First-principles data

Task: estimate the DFT-LDA result for ordered Ta1.5Nb1.5Br8 (Cm) (remark: doubtful: it includes the strain energy of another functional's geometry).
Answer: formation energy -1.3 eV per atom

Q: What does DFT (PBE) give for ordered Ga0.5Al0.5Sb (Ima2)?
A: The formation energy is -0.2 eV per atom.

Task: estimate the DFT (PBE) result for InBAl2N4 (P3m1).
Answer: formation energy -0.6 eV per atom

Task: estimate the PW91 result for Ni6TaGeSi (P-6).
Answer: formation energy -0.3 eV per atom

Task: estimate the MACE-MPA-0 (machine-learned potential) result for RuCo (Pm-3m).
Answer: formation energy 0.3 eV per atom

Task: estimate the DFT (PBEsol) result for InGaAlSb3 (P3m1).
Answer: formation energy -0.1 eV per atom

Task: estimate the SevenNet-l3i5 (machine-learned potential) result for Ag2YInTe4 (I-4).
Answer: formation energy -0.5 eV per atom

Task: estimate the PBE+U result for EuRu2BP (Cmcm).
Answer: formation energy -0.4 eV per atom

Task: estimate the PET-MAD-S 1.6 (machine-learned potential) result for WRu (P4/mmm).
Answer: formation energy 0.0 eV per atom

Task: estimate the DFT-LDA result for GeBi2S2Te2 (R3m) (remark: doubtful: it includes the strain energy of another functional's geometry).
Answer: formation energy -0.2 eV per atom

Q: What does DFT (PBEsol) give for Cd2SSe (R-3m)?
A: The formation energy is -0.5 eV per atom.

Q: What does PBE+D3 give for LiH4GaO4 (P2/m)?
A: The formation energy is -1.4 eV per atom.

Q: What does r2SCAN+D3(BJ) give for Ta3MoS7Se (P3m1)?
A: The formation energy is -1.2 eV per atom.

Task: estimate the PBE+D4 result for ordered Cd0.5Hg0.5S (P-4m2).
Answer: formation energy -0.5 eV per atom

Task: estimate the r2SCAN meta-GGA result for La2PtSi6 (Amm2) (remark: doubtful: it includes the strain energy of another functional's geometry).
Answer: formation energy -0.5 eV per atom

Task: estimate the DFT (PBE) result for Al3PAs2 (P3m1).
Answer: formation energy -0.5 eV per atom